Simulation summary

formula, space group, functional, remark, result
Fe2Ni, #164, DFT (LDA), -, mean magnitude of the group velocity on the Fermi surface 2.547 10⁵ m/s; maximum local spin moment 2.142 Bohr magnetons
indium phosphide, #129, PBE+D3(BJ), -, mean magnitude of the group velocity on the Fermi surface 3.803 10⁵ m/s
CdMnSSe, R3m, DFT-PBEsol, not the ground state, mean magnitude of the group velocity on the Fermi surface 3.233 10⁵ m/s; maximum local spin moment 4.160 Bohr magnetons
NiTi2, #225, DFT-PBEsol, doubtful, mean magnitude of the group velocity on the Fermi surface 2.037 10⁵ m/s
TaNbAsP, #44, DFT-PBE, doubtful, mean magnitude of the group velocity on the Fermi surface 3.143 10⁵ m/s
Re2Cr, #164, DFT-PBEsol, doubtful, mean magnitude of the group velocity on the Fermi surface 4.236 10⁵ m/s
BaSi, Cmcm, DFT-PBEsol, doubtful, mean magnitude of the group velocity on the Fermi surface 2.675 10⁵ m/s
CoNiSnSi, #99, DFT-PBE, -, mean magnitude of the group velocity on the Fermi surface 3.202 10⁵ m/s
zinc-blende gadolinium monoxide, -, DFT-PBE, not the ground state, mean magnitude of the group velocity on the Fermi surface 1.886 10⁵ m/s; maximum local spin moment 6.877 Bohr magnetons
SnGe, #194, PW91, -, mean magnitude of the group velocity on the Fermi surface 9.196 10⁵ m/s
TiCrSb2, #164, PW91, -, mean magnitude of the group velocity on the Fermi surface 2.384 10⁵ m/s; maximum local spin moment 2.560 Bohr magnetons
GaAl2, I4/mmm, revPBE, doubtful, mean magnitude of the group velocity on the Fermi surface 11.74 10⁵ m/s